Calculated properties

LuFeNO (space group No. 123)
functional: HSE06
Voigt–Reuss–Hill shear modulus: 101.3 GPa
Young's modulus E in the Hill approximation: 254.1 GPa
second-order elastic constant C<sub>11</sub>: 278.3 GPa
second-order elastic constant C<sub>12</sub>: 75.55 GPa
second-order elastic constant C<sub>13</sub>: 110.1 GPa
second-order elastic constant C<sub>33</sub>: 462.0 GPa

PuCo<sub>3</sub>C (space group No. 221)
functional: PET-OMat-S (machine-learned potential)
Voigt–Reuss–Hill shear modulus: 39.44 GPa
Young's modulus E in the Hill approximation: 110.9 GPa
second-order elastic constant C<sub>11</sub>: 281.4 GPa
second-order elastic constant C<sub>12</sub>: 152.3 GPa
second-order elastic constant C<sub>44</sub>: 28.04 GPa
Poisson's ratio ν<sub>H</sub> in the Hill approximation: 0.405

Ba2Fe13O22 (space group Cmce)
functional: PET-OMat-S (machine-learned potential)
Voigt–Reuss–Hill shear modulus: 69.48 GPa
Young's modulus E in the Hill approximation: 178.8 GPa
Poisson's ratio ν<sub>H</sub> in the Hill approximation: 0.287
polycrystalline longitudinal sound velocity: 6.673 km/s
v<sub>t</sub> (polycrystal): 3.647 km/s
Debye temperature from elastic constants: 534.6 K

YCu<sub>2</sub>Ga<sub>2</sub> (space group No. 129)
functional: SevenNet-0 (machine-learned potential)
Voigt–Reuss–Hill shear modulus: 19.34 GPa
Young's modulus E in the Hill approximation: 54.32 GPa
second-order elastic constant C<sub>11</sub>: 113.4 GPa
second-order elastic constant C<sub>12</sub>: 84.56 GPa
second-order elastic constant C<sub>13</sub>: 85.08 GPa
second-order elastic constant C<sub>33</sub>: 114.7 GPa

Pb<sub>2</sub>MgNSb (space group No. 123)
functional: PET-OMat-S (machine-learned potential)
Voigt–Reuss–Hill shear modulus: 26.28 GPa
Young's modulus E in the Hill approximation: 68.74 GPa
second-order elastic constant C<sub>11</sub>: 95.59 GPa
second-order elastic constant C<sub>12</sub>: 30.44 GPa
second-order elastic constant C<sub>13</sub>: 41.75 GPa
second-order elastic constant C<sub>33</sub>: 126.7 GPa

BaBiPO<sub>6</sub> (space group No. 149)
functional: SevenNet-0 (machine-learned potential)
Voigt–Reuss–Hill shear modulus: 31.84 GPa
Young's modulus E in the Hill approximation: 85.00 GPa
second-order elastic constant C<sub>11</sub>: 166.0 GPa
second-order elastic constant C<sub>12</sub>: 95.54 GPa
second-order elastic constant C<sub>13</sub>: 49.50 GPa
second-order elastic constant C<sub>33</sub>: 99.52 GPa

Cu<sub>3</sub>Al (space group No. 221), on the lattice of Ni3Al
functional: MACE-MPA-0 (machine-learned potential)
Voigt–Reuss–Hill shear modulus: 74.40 GPa
Young's modulus E in the Hill approximation: 201.0 GPa
second-order elastic constant C<sub>11</sub>: 265.1 GPa
second-order elastic constant C<sub>12</sub>: 204.5 GPa
second-order elastic constant C<sub>44</sub>: 133.7 GPa
Poisson's ratio ν<sub>H</sub> in the Hill approximation: 0.351
measured: unstrained Cu3Al (bcc, Im-3m): Young's modulus 81.4 GPa (polycrystal, 873 K)

Ta3Ni (space group Pm-3n)
functional: PET-OMat-S (machine-learned potential)
Voigt–Reuss–Hill shear modulus: 78.72 GPa
Young's modulus E in the Hill approximation: 207.7 GPa
second-order elastic constant C<sub>11</sub>: 348.6 GPa
second-order elastic constant C<sub>12</sub>: 113.4 GPa
second-order elastic constant C<sub>44</sub>: 59.85 GPa
Poisson's ratio ν<sub>H</sub> in the Hill approximation: 0.320

Fe<sub>7</sub>Ni (space group No. 139)
functional: EAM (force field)
Voigt–Reuss–Hill shear modulus: 72.79 GPa
Young's modulus E in the Hill approximation: 190.3 GPa
second-order elastic constant C<sub>11</sub>: 292.1 GPa
second-order elastic constant C<sub>12</sub>: 63.50 GPa
second-order elastic constant C<sub>13</sub>: 139.8 GPa
second-order elastic constant C<sub>33</sub>: 211.8 GPa

Sr<sub>2</sub>Cr<sub>3</sub>O<sub>5</sub> (space group No. 65)
functional: PET-OMat-S (machine-learned potential)
Voigt–Reuss–Hill shear modulus: 38.28 GPa
Young's modulus E in the Hill approximation: 101.1 GPa
Poisson's ratio ν<sub>H</sub> in the Hill approximation: 0.320
polycrystalline longitudinal sound velocity: 5.554 km/s
v<sub>t</sub> (polycrystal): 2.858 km/s
Debye temperature from elastic constants: 390.1 K

CaZrSeO6 (space group P312), on the lattice of CaZrTeO6
functional: PET-OMat-S (machine-learned potential)
Voigt–Reuss–Hill shear modulus: 37.12 GPa
Young's modulus E in the Hill approximation: 94.68 GPa
second-order elastic constant C<sub>11</sub>: 183.4 GPa
second-order elastic constant C<sub>12</sub>: 85.20 GPa
second-order elastic constant C<sub>13</sub>: 23.62 GPa
second-order elastic constant C<sub>33</sub>: 80.70 GPa

aluminate sodalite Sr<sub>4</sub>Al<sub>6</sub>O<sub>12</sub>S
functional: SevenNet-l3i5 (machine-learned potential)
Voigt–Reuss–Hill shear modulus: 31.72 GPa
Young's modulus E in the Hill approximation: 84.67 GPa
second-order elastic constant C<sub>11</sub>: 116.5 GPa
second-order elastic constant C<sub>12</sub>: 69.68 GPa
second-order elastic constant C<sub>44</sub>: 38.89 GPa
Poisson's ratio ν<sub>H</sub> in the Hill approximation: 0.335